We ran ωB97X-D3(BJ) on the homogeneous gas-phase protolytic reaction between TiF4 and CH3SH producing Ti(CH3S)F3 and HF and found that its length of the newly formed Ti–S bond in the first product is 2.23 Å, its MBO of the newly formed Ti–S bond in product 1 is 1.21, its first product's Hirshfeld charge on titanium is 0.66 e, its H-F distance (new bond, second product) is 0.93 Å and its H-F Mayer BO (bond formed, product 2) is 0.97.